- Ba₂NiOsO₆ [P-3m1, #164]: r2SCAN+U R(450 nm) 27 %, R(550 nm) 23 %, R(633 nm) 20 %, R(650 nm) 20 %
- Li3U2ZrS6 [C2/m]: DFT (r2SCAN) Li–S nearest-neighbor distance 2.60 angstrom, Zr–S nearest-neighbor distance 2.64 angstrom, U–S nearest-neighbor distance 2.77 angstrom
- Hf₄Zr₃N₈ [C2/m, #12]: DFT (r2SCAN) unscreened Drude plasma energy 6.01 eV, minimum unscreened plasma energy over polarizations 5.91 eV, ħω of the lowest plasmon 2.38 eV, width of the transparent window on the high-energy side of the plasmon 0.44 eV, −ε′/ε″ (633 nm) 1.3, solar absorptance of an opaque sample 38 %
- BiCoIrO₆ [P4₂nm, #102]: r2SCAN+U Co quadrupolar coupling magnitude 111 MHz, highest-frequency Co NQR line 23.9 MHz
- Co₂MnO₆ [P-1, #2]: r2SCAN+U+rVV10 elastic stiffness constant C24 -52.1 GPa, elastic stiffness constant C25 -2.5 GPa, elastic stiffness constant C26 2.9 GPa, elastic stiffness constant C34 -90.7 GPa, elastic stiffness constant C35 -5.1 GPa, elastic stiffness constant C36 3.7 GPa
- AgFe(SO₄)₂ [C2/m, #12]: hybrid DFT (HSE06) calculated direct band gap 2.59 eV
- La₂Zr₂O₅Te₂ [I4/mmm, #139]: r2SCAN shifted to the HSE06 gap + SOC calculated absorption onset relative to the band gap 0.60 eV, direct-transition absorption onset at α = 10 × 10⁴ cm⁻¹ 3.26 eV, direct absorption coefficient at 589 nm 1.6 per μm, limiting efficiency of a 0.5-micrometre-thick solar cell based on the direct absorption spectrum 15.2 %
- Ti₂PS₂ [R-3m, #166]: r2SCAN+rVV10 elastic stiffness constant C11 174 GPa, elastic stiffness constant C12 43.9 GPa, elastic stiffness constant C13 18.2 GPa, elastic stiffness constant C33 63.0 GPa, elastic stiffness constant C44 17.6 GPa, elastic stiffness constant C14 -5.6 GPa
- Rb₄SnSiSe₆ [P1, #1]: r2SCAN+rVV10 per-atom electron population of the occupied Rb(4p) states 6.0, occupied Rb 4p band center relative to the valence band maximum -10.22 eV, per-atom electron population of the occupied Sn(5s) states 1.2, occupied Sn 5s band center relative to the valence band maximum -7.69 eV, per-atom electron population of the occupied Sn(5p) states 2.1, per-atom electron population of the occupied Si(3p) states 2.3
- CaMnP₂O₇ [P2₁/c, #14]: r2SCAN+U principal EFG component Vzz at the Ca site -1.08 ×10²¹ V/m², asymmetry parameter of the electric field gradient at Ca 0.47, Ca quadrupolar coupling magnitude 1.06 MHz, highest-frequency Ca NQR line 0.223 MHz, principal EFG component Vzz at the Mn site 5.86 ×10²¹ V/m², asymmetry parameter of the electric field gradient at Mn 0.37
- SrRuF₆ [P-1, #2]: DFT (r2SCAN) effective electron mass at 11° to the ab-plane normal 21 mₑ, electron effective mass me* (7° off the b-axis) 33 mₑ
- KHgInCl₆ [P-31c, #163]: r2SCAN+rVV10 enthalpy of formation -1.45 eV/atom